Relaxed structures from a DFT study of interstitial B at the Si core of the basal 30° Shockley partial in SiC (P63mc)

They can include metastable forms and reference structures, such as a clean host or a free molecule. Learned potentials proposed many of the starting structures, and made any amorphous part.

The defect in the dipole's cell (BC448Si448, charge +3), relaxed in r2SCAN:
897
Lattice="19.1785 -20.1684 -0.681 18.2296 20.1684 0.7312 0 0 12.3107" pbc="T T T"
Si 11.866 0.263 0.044
C 19.047 -2.834 0.147
C 24.454 -2.812 0.146
Si 20.8 -2.197 0.115
C 15.39 -0.331 0.08
C 17.274 -17.957 0.2
Si 20.84 -17.334 0.204
C 20.895 -5.355 0.238
Si 19.095 -4.731 0.224
Si 15.481 -2.219 0.187
Si 26.211 -2.142 0.246
C 15.554 -15.434 0.288
C 20.889 -15.443 0.256
Si 19.117 -14.81 0.265
C 19.142 -12.914 0.294
C 24.502 -12.93 0.322
Si 15.587 -12.287 0.325
Si 20.926 -12.294 0.297
C 15.593 -10.404 0.324
C 20.932 -10.399 0.307
Si 17.368 -9.774 0.303
Si 22.711 -9.772 0.332
C 17.361 -7.881 0.283
C 22.705 -7.862 0.326
Si 15.579 -7.262 0.297
Si 20.912 -7.251 0.286
C 15.56 -5.377 0.268
Si 13.777 -4.756 0.309
Si 24.47 -4.716 0.282
C 13.738 -2.864 0.273
Si 10.248 -2.319 0.337
C 13.807 -12.904 0.361
C 10.259 -10.39 0.423
C 26.29 -10.413 0.403
Si 12.038 -9.772 0.373
C 12.034 -7.893 0.354
Si 10.254 -7.284 0.415
Si 26.286 -7.262 0.429
C 10.25 -5.414 0.42
C 26.278 -5.335 0.419
Si 28.077 -9.793 0.471
C 28.074 -7.873 0.504
Si 8.48 -4.784 0.496
C 8.487 -2.907 0.537
C 31.698 -5.365 0.628
Si 29.937 -4.729 0.6
Si 8.667 0.245 0.595
C 3.224 -2.845 0.675
C 30.018 -2.826 0.705
Si 5.003 -2.222 0.656
Si 31.82 -2.193 0.747
C 5.076 -0.328 0.754
Si 3.33 0.311 0.785
C 31.9 -0.299 0.86
Si 35.436 0.323 0.852
Si 30.175 0.356 0.937
C 3.428 2.202 0.881
Si 7.052 2.783 0.944
C 8.848 2.113 0.993
C 30.209 2.243 1.028
Si 33.75 2.849 0.968
C 7.091 4.682 1.004
Si 5.305 5.332 0.972
Si 28.49 2.98 1.129
Si 10.698 5.289 1.128
Si 32.023 5.379 1.067
C 10.693 7.206 1.135
Si 7.113 7.846 1.053
C 28.492 4.827 1.151
Si 26.713 5.43 1.223
C 26.71 7.3 1.221
Si 12.477 7.842 1.216
Si 28.49 7.91 1.164
C 12.472 9.744 1.232
Si 24.928 10.403 1.223
C 24.931 12.281 1.222
C 25.002 2.249 1.282
Si 23.219 2.875 1.344
C 12.498 4.681 1.261
C 23.184 4.754 1.305
Si 16.074 5.349 1.326
Si 21.401 5.379 1.331
C 16.054 7.244 1.287
C 21.386 7.265 1.304
Si 17.829 7.876 1.305
Si 23.154 7.903 1.276
C 17.822 9.764 1.297
C 23.152 9.777 1.262
Si 14.258 10.379 1.273
Si 19.601 10.399 1.293
C 14.266 12.282 1.297
C 19.61 12.291 1.304
Si 12.493 12.903 1.271
Si 17.838 12.912 1.318
Si 23.162 12.91 1.27
C 23.178 14.791 1.304
Si 21.417 15.431 1.344
Si 25.07 0.36 1.386
C 14.339 2.188 1.417
C 19.702 2.218 1.409
Si 12.521 2.782 1.353
Si 17.908 2.841 1.415
C 17.864 4.726 1.352
C 17.863 14.802 1.353
Si 16.099 15.434 1.36
C 16.149 17.331 1.427
Si 17.94 17.963 1.434
C 23.344 -0.298 1.487
Si 19.789 0.327 1.511
C 18.011 19.858 1.507
Si 23.485 -2.178 1.649
C 18.052 -0.322 1.56
Si 14.444 0.298 1.594
C 19.935 -17.959 1.729
Si 18.175 -17.327 1.748
C 16.387 -2.847 1.724
C 21.728 -2.823 1.672
Si 18.134 -2.209 1.671
C 12.659 -0.353 1.691
C 18.217 -15.439 1.799
Si 16.451 -14.803 1.826
Si 21.795 -14.818 1.804
C 21.819 -12.917 1.834
Si 18.253 -12.291 1.837
C 18.26 -10.403 1.841
Si 20.037 -9.772 1.842
C 14.694 -7.882 1.845
C 20.03 -7.873 1.826
Si 18.242 -7.256 1.815
C 18.223 -5.366 1.774
C 23.583 -5.336 1.822
Si 16.433 -4.741 1.788
Si 21.773 -4.724 1.77
C 27.219 -2.729 1.849
Si 12.822 -2.235 1.804
C 16.472 -12.913 1.855
Si 12.927 -12.271 1.91
Si 23.606 -12.302 1.858
C 12.929 -10.398 1.904
C 23.61 -10.399 1.878
Si 14.703 -9.771 1.865
Si 25.393 -9.779 1.934
Si 12.912 -7.266 1.881
Si 23.594 -7.243 1.871
C 12.893 -5.38 1.864
Si 11.112 -4.758 1.942
C 11.065 -2.833 1.95
Si 9.366 -9.771 1.97
C 9.364 -7.898 1.959
C 25.386 -7.859 1.952
Si 7.592 -7.274 2.021
C 7.6 -5.401 2.046
Si 27.206 -4.675 1.953
Si 28.977 -7.244 2.062
C 28.984 -5.326 2.09
Si 5.842 -4.749 2.108
Si 7.667 -2.26 2.119
Si 32.605 -4.731 2.194
C 5.878 -2.857 2.168
Si 2.358 -2.209 2.226
Si 29.079 -2.155 2.2
C 7.827 -0.368 2.198
C 32.661 -2.832 2.277
Si 34.461 -2.201 2.297
C 2.425 -0.314 2.302
Si 0.677 0.319 2.328
Si 6.028 0.285 2.283
Si 27.641 0.56 2.334
C 34.534 -0.307 2.383
Si 32.786 0.335 2.421
Si 4.347 2.817 2.437
C 29.276 -0.29 2.469
C 6.127 2.173 2.451
C 32.851 2.22 2.504
C 4.396 4.712 2.495
Si 9.78 2.723 2.623
Si 31.105 2.87 2.568
C 9.792 4.643 2.632
C 31.128 4.752 2.612
Si 8.002 5.302 2.567
C 8.01 7.217 2.596
C 27.619 2.371 2.691
Si 29.376 5.426 2.683
C 29.378 7.297 2.695
Si 9.796 7.837 2.665
C 9.792 9.748 2.698
Si 25.854 2.94 2.788
C 25.828 4.799 2.777
Si 13.394 5.324 2.802
Si 24.052 5.409 2.828
C 13.378 7.227 2.769
C 18.722 7.256 2.849
C 24.044 7.286 2.812
Si 15.157 7.861 2.816
Si 20.493 7.889 2.841
Si 25.818 7.912 2.767
C 15.149 9.755 2.816
C 20.489 9.771 2.829
C 25.817 9.78 2.753
Si 11.577 10.379 2.761
Si 16.932 10.391 2.835
Si 22.265 10.406 2.807
C 11.577 12.293 2.793
C 22.272 12.291 2.812
Si 15.166 12.908 2.846
Si 20.502 12.915 2.843
C 11.606 2.134 2.896
C 22.351 2.237 2.9
Si 15.233 2.823 2.944
Si 20.564 2.858 2.932
C 15.19 4.712 2.866
C 20.525 4.739 2.881
Si 18.74 5.365 2.883
C 16.94 12.288 2.852
C 15.191 14.803 2.884
C 20.523 14.801 2.878
Si 18.76 15.434 2.901
C 26.043 -0.237 2.952
Si 22.421 0.353 2.999
C 17.034 2.206 2.964
C 18.804 17.328 2.962
C 15.397 -0.335 3.123
C 20.689 -0.309 3.066
Si 17.136 0.313 3.074
C 19.038 -2.835 3.223
C 24.434 -2.785 3.237
Si 15.48 -2.223 3.25
Si 20.785 -2.193 3.179
Si 26.202 -2.094 3.239
C 17.275 -17.956 3.278
Si 20.842 -17.334 3.279
C 20.89 -15.443 3.333
Si 19.117 -14.81 3.342
C 15.56 -5.378 3.341
C 20.893 -5.355 3.315
Si 19.093 -4.732 3.301
C 13.737 -2.868 3.328
Si 11.787 0.253 3.293
C 15.555 -15.434 3.365
C 13.807 -12.903 3.439
C 19.142 -12.914 3.372
C 24.501 -12.925 3.4
Si 15.587 -12.287 3.401
Si 20.926 -12.294 3.374
C 15.593 -10.404 3.399
C 20.932 -10.399 3.384
Si 12.038 -9.772 3.449
Si 17.368 -9.774 3.379
Si 22.712 -9.772 3.41
C 12.034 -7.893 3.431
C 17.361 -7.881 3.359
C 22.705 -7.863 3.404
Si 15.579 -7.263 3.373
Si 20.911 -7.252 3.363
Si 13.778 -4.759 3.381
Si 24.474 -4.7 3.359
C 10.258 -10.387 3.501
C 26.29 -10.406 3.48
Si 28.075 -9.781 3.546
Si 10.254 -7.285 3.483
Si 26.29 -7.225 3.496
C 10.249 -5.416 3.49
C 26.284 -5.295 3.476
C 28.07 -7.859 3.58
Si 8.477 -4.79 3.585
C 8.474 -2.918 3.648
Si 10.227 -2.317 3.597
C 31.678 -5.353 3.704
Si 29.907 -4.707 3.665
C 3.226 -2.845 3.747
Si 5.005 -2.222 3.725
C 29.934 -2.804 3.752
Si 31.767 -2.186 3.81
C 5.086 -0.327 3.798
Si 3.335 0.311 3.842
Si 8.593 0.26 3.844
C 31.867 -0.293 3.949
Si 35.438 0.324 3.93
Si 30.121 0.364 4.009
C 3.43 2.201 3.956
Si 7.037 2.799 4.029
Si 33.75 2.851 4.045
C 8.813 2.137 4.09
C 30.207 2.243 4.109
C 7.083 4.693 4.083
Si 5.301 5.338 4.05
Si 32.024 5.38 4.144
Si 7.113 7.85 4.13
C 10.217 -0.508 4.16
Si 28.483 2.944 4.21
C 28.487 4.807 4.233
Si 10.7 5.29 4.202
C 10.693 7.208 4.211
Si 28.489 7.914 4.242
C 24.987 2.296 4.349
C 12.503 4.685 4.332
Si 26.714 5.431 4.299
C 26.711 7.301 4.298
Si 12.476 7.845 4.292
C 12.469 9.75 4.308
C 23.152 9.779 4.34
Si 14.255 10.384 4.35
Si 24.929 10.405 4.3
C 24.932 12.283 4.298
Si 12.482 12.913 4.346
Si 23.163 12.911 4.346
Si 25.068 0.438 4.406
Si 12.534 2.793 4.424
Si 23.204 2.893 4.417
C 17.862 4.726 4.43
C 23.177 4.766 4.382
Si 16.072 5.348 4.404
Si 21.396 5.385 4.408
C 16.053 7.244 4.365
C 21.383 7.27 4.382
Si 17.828 7.877 4.382
Si 23.152 7.905 4.353
C 17.822 9.764 4.374
Si 19.601 10.4 4.371
C 14.258 12.288 4.374
C 19.609 12.292 4.382
Si 17.837 12.913 4.395
C 17.861 14.803 4.431
C 23.179 14.792 4.377
Si 16.097 15.434 4.437
Si 21.417 15.431 4.419
C 23.343 -0.269 4.546
C 14.356 2.19 4.489
C 19.697 2.219 4.487
Si 17.904 2.84 4.493
C 16.147 17.331 4.504
Si 17.939 17.964 4.512
C 18.029 -0.32 4.639
Si 19.772 0.328 4.587
C 18.011 19.858 4.587
C 21.697 -2.82 4.745
Si 18.119 -2.208 4.747
Si 23.421 -2.146 4.674
C 12.845 -0.368 4.747
Si 14.53 0.297 4.656
C 19.938 -17.96 4.806
Si 18.176 -17.328 4.825
Si 21.767 -4.725 4.845
C 16.371 -2.844 4.801
C 18.218 -15.44 4.876
Si 16.451 -14.803 4.904
Si 21.792 -14.814 4.882
C 16.471 -12.912 4.933
C 21.819 -12.914 4.912
Si 18.253 -12.291 4.915
Si 23.607 -12.301 4.937
C 18.259 -10.402 4.919
Si 14.708 -9.776 4.943
Si 20.036 -9.773 4.919
C 14.706 -7.894 4.922
C 20.027 -7.874 4.903
Si 18.239 -7.257 4.892
Si 23.593 -7.242 4.946
C 12.927 -5.419 4.941
C 18.217 -5.366 4.851
C 23.58 -5.332 4.897
Si 16.426 -4.739 4.865
Si 12.868 -2.262 4.878
Si 12.927 -12.27 4.987
C 12.93 -10.396 4.981
C 23.612 -10.396 4.956
Si 9.368 -9.766 5.049
Si 25.395 -9.77 5.009
C 9.367 -7.89 5.038
C 25.391 -7.841 5.025
Si 12.929 -7.286 4.958
Si 11.152 -4.838 5.016
Si 27.191 -4.672 5.026
C 11.166 -3.009 5.019
C 27.195 -2.73 4.954
Si 7.59 -7.276 5.1
Si 28.972 -7.239 5.137
C 7.592 -5.405 5.126
C 28.973 -5.318 5.168
Si 5.832 -4.755 5.187
C 5.846 -2.87 5.248
Si 7.604 -2.252 5.202
Si 32.597 -4.73 5.263
C 32.641 -2.831 5.337
Si 2.365 -2.209 5.303
Si 29.034 -2.134 5.273
C 7.616 -0.359 5.299
Si 34.452 -2.2 5.366
C 2.443 -0.314 5.379
Si 0.685 0.318 5.404
Si 5.931 0.301 5.374
C 29.166 -0.258 5.524
C 34.534 -0.306 5.455
Si 32.79 0.337 5.483
C 6.103 2.187 5.532
Si 4.337 2.829 5.517
C 32.851 2.222 5.58
Si 31.107 2.874 5.638
C 4.39 4.72 5.573
Si 8.004 5.303 5.644
Si 9.799 2.735 5.69
C 9.798 4.65 5.708
C 31.128 4.754 5.688
C 8.011 7.219 5.673
Si 9.796 7.839 5.741
C 27.586 2.385 5.762
Si 29.376 5.431 5.752
C 13.376 7.225 5.846
C 29.378 7.299 5.77
Si 25.818 7.914 5.844
C 9.791 9.752 5.773
C 25.818 9.782 5.831
Si 11.575 10.382 5.838
C 10.244 -0.517 5.899
Si 25.831 2.965 5.863
C 15.189 4.711 5.947
C 25.821 4.814 5.856
Si 13.392 5.321 5.883
Si 24.045 5.418 5.906
C 18.721 7.257 5.926
C 24.042 7.292 5.89
Si 15.156 7.861 5.893
Si 20.492 7.891 5.919
C 15.148 9.756 5.892
C 20.489 9.773 5.907
Si 16.931 10.392 5.912
Si 22.265 10.407 5.885
C 11.573 12.298 5.871
C 16.937 12.289 5.929
C 22.273 12.293 5.889
Si 15.163 12.91 5.922
Si 20.502 12.916 5.921
Si 25.939 -1.996 6.004
C 25.914 -0.201 5.976
C 11.637 2.152 5.955
C 17.032 2.207 6.047
C 22.348 2.245 5.978
Si 15.229 2.822 6.025
Si 20.559 2.861 6.01
C 20.523 4.742 5.959
Si 18.738 5.366 5.96
C 15.186 14.805 5.959
C 20.525 14.802 5.955
Si 18.761 15.435 5.978
C 18.808 17.33 6.038
C 20.683 -0.307 6.138
Si 22.41 0.363 6.068
Si 27.599 0.578 6.078
C 15.39 -0.331 6.235
Si 11.866 0.263 6.2
Si 17.132 0.314 6.174
C 19.023 -2.836 6.297
C 24.342 -2.799 6.301
Si 15.481 -2.219 6.342
Si 20.761 -2.192 6.256
C 17.274 -17.957 6.355
Si 20.84 -17.333 6.359
C 15.554 -15.434 6.443
C 20.889 -15.442 6.411
Si 19.117 -14.809 6.42
C 19.142 -12.914 6.449
C 17.361 -7.88 6.439
Si 20.909 -7.253 6.439
C 15.56 -5.376 6.423
C 20.889 -5.356 6.39
Si 19.087 -4.733 6.377
Si 24.459 -4.718 6.439
C 13.738 -2.864 6.428
C 13.806 -12.903 6.517
C 24.503 -12.928 6.477
Si 15.587 -12.287 6.48
Si 20.926 -12.294 6.452
C 15.593 -10.404 6.48
C 20.932 -10.399 6.462
Si 12.038 -9.772 6.528
Si 17.368 -9.774 6.458
Si 22.711 -9.773 6.486
C 12.034 -7.892 6.509
C 22.703 -7.864 6.479
Si 15.579 -7.262 6.452
Si 13.777 -4.756 6.464
Si 10.248 -2.319 6.492
C 10.259 -10.389 6.578
C 26.29 -10.407 6.555
Si 28.075 -9.784 6.623
Si 10.254 -7.284 6.571
Si 26.289 -7.233 6.579
C 10.25 -5.414 6.576
C 26.286 -5.272 6.57
C 28.071 -7.859 6.659
Si 8.48 -4.784 6.652
Si 29.909 -4.719 6.734
C 8.487 -2.907 6.693
Si 8.667 0.245 6.75
C 31.68 -5.353 6.781
C 3.225 -2.845 6.83
C 29.933 -2.809 6.813
Si 5.003 -2.222 6.812
Si 31.787 -2.188 6.877
C 5.076 -0.328 6.91
Si 3.331 0.312 6.94
C 31.884 -0.297 7.008
Si 35.435 0.324 7.005
C 3.428 2.202 7.037
Si 30.163 0.366 7.066
C 8.848 2.113 7.149
Si 7.052 2.783 7.099
Si 33.749 2.85 7.122
Si 5.305 5.333 7.127
C 30.202 2.248 7.179
C 7.091 4.683 7.159
Si 32.023 5.38 7.222
Si 7.114 7.849 7.206
Si 28.486 2.992 7.281
C 28.49 4.833 7.307
Si 10.698 5.29 7.283
C 10.693 7.208 7.288
Si 28.49 7.912 7.321
C 24.976 2.304 7.428
C 12.498 4.681 7.416
Si 26.71 5.435 7.38
C 16.054 7.245 7.442
C 26.709 7.302 7.378
Si 12.476 7.844 7.369
Si 23.152 7.905 7.433
C 12.47 9.748 7.383
C 23.151 9.779 7.418
Si 14.256 10.383 7.427
Si 19.601 10.401 7.449
Si 24.928 10.404 7.379
C 24.932 12.281 7.377
Si 12.485 12.911 7.423
Si 23.163 12.911 7.426
Si 24.996 0.456 7.502
Si 12.521 2.782 7.508
Si 23.195 2.901 7.499
C 17.864 4.727 7.508
C 23.174 4.77 7.461
Si 16.074 5.349 7.481
Si 21.393 5.387 7.487
C 21.382 7.271 7.459
Si 17.828 7.877 7.46
C 17.822 9.765 7.451
C 14.26 12.288 7.451
C 19.609 12.292 7.459
Si 17.836 12.913 7.472
C 17.86 14.803 7.507
C 23.178 14.791 7.46
Si 16.096 15.435 7.511
Si 21.417 15.431 7.499
C 23.307 -0.278 7.633
C 14.339 2.188 7.573
C 19.701 2.22 7.567
Si 17.907 2.841 7.572
C 16.143 17.332 7.574
Si 17.938 17.964 7.586
C 18.05 -0.321 7.718
Si 14.445 0.298 7.75
Si 19.785 0.329 7.671
C 18.009 19.859 7.661
C 21.659 -2.828 7.818
Si 18.129 -2.208 7.831
Si 23.357 -2.156 7.768
C 12.66 -0.353 7.847
C 19.934 -17.959 7.884
Si 18.174 -17.327 7.902
C 18.221 -5.366 7.931
Si 16.432 -4.74 7.944
Si 21.755 -4.73 7.924
C 16.384 -2.847 7.882
C 18.217 -15.439 7.954
Si 16.451 -14.803 7.981
Si 21.795 -14.818 7.959
C 16.472 -12.913 8.01
C 21.819 -12.917 7.989
Si 18.253 -12.291 7.992
Si 23.606 -12.303 8.014
C 18.26 -10.402 7.997
C 23.61 -10.399 8.033
Si 14.703 -9.771 8.021
Si 20.036 -9.773 7.997
C 14.695 -7.881 8
C 20.029 -7.873 7.981
Si 12.912 -7.266 8.036
Si 18.242 -7.256 7.971
Si 23.588 -7.251 8.023
C 12.894 -5.38 8.02
C 23.574 -5.34 7.974
Si 12.823 -2.235 7.96
Si 12.926 -12.271 8.066
C 12.929 -10.398 8.059
Si 9.366 -9.771 8.126
Si 25.393 -9.779 8.084
C 9.364 -7.898 8.115
C 25.386 -7.854 8.1
Si 11.112 -4.758 8.098
Si 27.225 -4.791 8.147
C 11.066 -2.833 8.106
Si 7.592 -7.274 8.176
Si 28.989 -7.267 8.218
C 7.6 -5.401 8.201
C 29.006 -5.351 8.251
Si 5.842 -4.749 8.264
Si 32.605 -4.732 8.34
C 5.879 -2.857 8.324
Si 7.667 -2.26 8.275
C 27.387 -2.859 8.429
C 32.652 -2.829 8.412
Si 2.357 -2.209 8.38
Si 34.46 -2.201 8.44
Si 29.218 -2.125 8.394
C 7.827 -0.368 8.354
Si 6.028 0.285 8.438
C 2.424 -0.314 8.457
C 34.53 -0.307 8.534
Si 0.676 0.319 8.482
Si 27.632 0.569 8.465
C 29.269 -0.277 8.619
Si 32.783 0.337 8.57
C 6.127 2.173 8.606
Si 4.347 2.817 8.592
C 4.396 4.712 8.65
C 32.848 2.22 8.656
Si 31.103 2.871 8.721
Si 8.002 5.302 8.722
C 27.611 2.368 8.837
Si 9.78 2.723 8.778
C 9.792 4.643 8.786
C 31.126 4.751 8.767
Si 29.374 5.426 8.841
C 8.01 7.218 8.75
Si 9.796 7.837 8.818
C 9.792 9.748 8.85
Si 25.837 -1.928 8.859
C 25.826 4.797 8.936
C 13.378 7.226 8.922
C 29.377 7.296 8.852
Si 25.818 7.912 8.924
C 25.817 9.779 8.91
Si 11.581 10.373 8.916
C 11.585 12.285 8.949
C 25.998 -0.166 9.021
Si 25.844 2.939 8.955
C 15.191 4.712 9.021
C 20.525 4.74 9.038
Si 13.394 5.324 8.957
Si 18.74 5.365 9.039
Si 24.05 5.41 8.986
C 18.722 7.256 9.004
C 24.044 7.286 8.968
Si 15.157 7.861 8.97
Si 20.492 7.89 8.998
C 15.149 9.755 8.969
C 20.489 9.772 8.985
Si 16.932 10.391 8.989
Si 22.265 10.406 8.963
C 16.94 12.289 9.006
C 22.272 12.291 8.967
Si 15.166 12.908 8.999
Si 20.502 12.915 8.999
C 15.19 14.803 9.036
C 20.523 14.801 9.032
C 11.606 2.134 9.051
C 17.035 2.206 9.121
C 22.352 2.239 9.061
Si 15.233 2.823 9.1
Si 20.563 2.858 9.092
Si 18.76 15.435 9.054
C 18.803 17.329 9.114
C 20.688 -0.308 9.228
Si 17.138 0.313 9.233
Si 22.416 0.356 9.174
C 24.346 -2.8 9.326
C 15.399 -0.335 9.28
C 17.274 -17.957 9.432
Si 20.841 -17.334 9.434
C 19.034 -2.835 9.387
Si 15.482 -2.223 9.409
Si 20.779 -2.193 9.358
Si 11.788 0.253 9.449
C 15.555 -15.434 9.52
C 20.89 -15.443 9.488
Si 19.117 -14.81 9.497
C 19.142 -12.914 9.527
Si 20.926 -12.295 9.529
C 20.932 -10.4 9.54
Si 17.368 -9.774 9.535
C 17.361 -7.88 9.515
Si 15.579 -7.262 9.529
Si 20.91 -7.253 9.52
C 15.561 -5.377 9.498
C 20.89 -5.355 9.474
Si 13.778 -4.759 9.537
Si 19.09 -4.732 9.46
Si 24.467 -4.726 9.506
C 13.739 -2.868 9.485
C 13.807 -12.904 9.594
C 24.5 -12.927 9.555
Si 15.587 -12.287 9.556
C 15.593 -10.404 9.554
C 26.289 -10.41 9.633
Si 12.038 -9.772 9.604
Si 22.711 -9.775 9.565
C 12.034 -7.893 9.586
C 22.704 -7.865 9.559
Si 10.253 -7.285 9.639
C 10.249 -5.417 9.646
C 10.258 -10.389 9.656
Si 28.077 -9.794 9.703
C 28.075 -7.874 9.738
Si 26.282 -7.271 9.663
C 26.283 -5.342 9.659
Si 8.477 -4.79 9.74
Si 29.943 -4.74 9.829
C 8.475 -2.918 9.804
Si 10.227 -2.317 9.753
C 31.701 -5.366 9.861
C 3.225 -2.845 9.901
B 27.449 -2.84 9.885
C 30.02 -2.814 9.935
Si 5.004 -2.222 9.88
Si 31.83 -2.186 9.977
C 5.085 -0.327 9.953
Si 3.334 0.311 9.997
Si 8.593 0.26 9.999
C 31.874 -0.294 10.103
Si 35.437 0.323 10.084
C 3.43 2.201 10.111
Si 30.129 0.37 10.178
C 8.813 2.137 10.245
Si 7.037 2.799 10.184
Si 33.75 2.85 10.2
C 7.083 4.693 10.238
Si 5.301 5.337 10.205
C 10.217 -0.508 10.315
C 30.207 2.243 10.264
Si 32.024 5.379 10.3
Si 7.112 7.846 10.284
Si 28.479 2.932 10.371
C 28.485 4.799 10.386
Si 10.7 5.289 10.357
C 10.693 7.206 10.365
Si 12.478 7.84 10.447
Si 28.489 7.912 10.399
C 25.002 2.255 10.517
C 12.503 4.685 10.487
C 23.184 4.755 10.539
Si 26.714 5.424 10.459
C 16.053 7.243 10.52
C 21.386 7.266 10.537
C 26.711 7.296 10.455
Si 17.828 7.876 10.538
Si 23.154 7.903 10.51
C 12.473 9.742 10.461
C 17.822 9.764 10.529
C 23.152 9.778 10.496
Si 14.259 10.378 10.505
Si 19.601 10.399 10.527
Si 24.928 10.404 10.456
C 14.267 12.282 10.529
C 19.609 12.291 10.537
C 24.932 12.283 10.454
Si 12.495 12.899 10.503
Si 23.163 12.911 10.502
C 23.178 14.792 10.532
Si 25.089 0.375 10.629
C 14.355 2.19 10.645
C 19.7 2.217 10.646
Si 12.534 2.792 10.58
Si 23.217 2.876 10.58
C 17.863 4.725 10.586
Si 16.073 5.347 10.56
Si 21.401 5.379 10.564
Si 17.837 12.912 10.55
C 17.862 14.802 10.585
Si 16.099 15.434 10.59
Si 21.417 15.431 10.574
C 23.357 -0.289 10.706
Si 17.906 2.839 10.65
C 16.146 17.331 10.653
Si 17.939 17.963 10.664
C 18.01 19.858 10.741
C 18.034 -0.32 10.799
Si 14.53 0.297 10.812
Si 19.779 0.327 10.752
C 21.73 -2.821 10.906
Si 18.126 -2.207 10.912
Si 23.48 -2.162 10.896
C 12.844 -0.368 10.903
C 19.937 -17.961 10.961
Si 18.175 -17.329 10.98
C 18.218 -15.44 11.031
Si 21.791 -14.815 11.038
Si 18.24 -7.256 11.049
C 18.219 -5.366 11.01
C 23.583 -5.334 11.049
Si 16.428 -4.739 11.023
Si 21.771 -4.722 11.003
C 16.376 -2.844 10.961
Si 12.868 -2.262 11.034
Si 16.451 -14.804 11.059
C 16.471 -12.913 11.088
C 21.817 -12.916 11.067
Si 12.927 -12.272 11.142
Si 18.253 -12.291 11.07
Si 23.605 -12.305 11.092
C 12.929 -10.397 11.137
C 18.259 -10.403 11.074
C 23.608 -10.403 11.112
Si 14.707 -9.777 11.099
Si 20.036 -9.773 11.075
C 14.705 -7.895 11.078
C 20.028 -7.873 11.06
Si 12.929 -7.286 11.114
Si 23.593 -7.248 11.102
C 12.927 -5.42 11.097
Si 9.367 -9.767 11.204
Si 25.391 -9.786 11.167
C 9.367 -7.891 11.193
C 25.384 -7.869 11.186
Si 11.152 -4.838 11.172
Si 27.237 -4.835 11.239
C 11.166 -3.009 11.175
Si 7.59 -7.276 11.255
Si 28.996 -7.281 11.298
C 7.592 -5.405 11.281
C 29.019 -5.371 11.332
Si 5.832 -4.755 11.342
C 27.402 -2.846 11.293
Si 32.614 -4.735 11.426
C 5.846 -2.87 11.403
Si 7.603 -2.252 11.357
C 32.674 -2.835 11.505
Si 2.364 -2.209 11.458
Si 34.47 -2.202 11.526
Si 29.213 -2.142 11.516
C 7.616 -0.359 11.454
C 2.443 -0.314 11.533
Si 5.931 0.301 11.529
C 34.539 -0.307 11.61
Si 0.685 0.318 11.559
Si 32.795 0.337 11.645
C 29.2 -0.271 11.696
C 6.103 2.187 11.687
C 32.853 2.221 11.735
Si 4.336 2.829 11.673
C 4.389 4.719 11.728
Si 9.799 2.735 11.845
Si 31.108 2.871 11.798
C 31.128 4.752 11.843
Si 8.004 5.302 11.799
C 8.01 7.217 11.829
C 27.6 2.36 11.918
C 9.798 4.649 11.863
Si 29.376 5.425 11.908
C 29.378 7.296 11.924
Si 9.797 7.834 11.897
C 9.794 9.744 11.93
Si 25.846 2.934 12.03
C 25.825 4.795 12.014
Si 13.392 5.32 12.038
C 13.376 7.224 12.002
C 24.044 7.285 12.045
Si 15.156 7.859 12.049
Si 25.819 7.911 12
C 15.149 9.753 12.049
C 25.818 9.781 11.986
Si 11.583 10.368 11.994
Si 22.265 10.406 12.04
C 11.591 12.277 12.027
C 22.273 12.292 12.045
C 10.243 -0.517 12.054
C 25.978 -0.312 12.142
C 11.637 2.152 12.11
C 22.359 2.23 12.137
C 15.189 4.711 12.102
C 20.528 4.737 12.114
Si 18.742 5.363 12.116
Si 24.052 5.407 12.063
C 18.723 7.255 12.082
Si 20.494 7.887 12.075
C 20.489 9.77 12.063
Si 16.932 10.39 12.068
C 16.941 12.287 12.084
Si 15.169 12.905 12.079
Si 20.502 12.916 12.076
C 15.197 14.8 12.116
C 20.525 14.802 12.11
Si 18.761 15.435 12.133
Si 22.439 0.345 12.241
C 17.032 2.206 12.202
Si 15.229 2.822 12.181
Si 20.569 2.854 12.167
C 18.806 17.33 12.193
C 20.701 -0.311 12.299
Si 17.133 0.314 12.33
Si 27.611 0.549 12.287
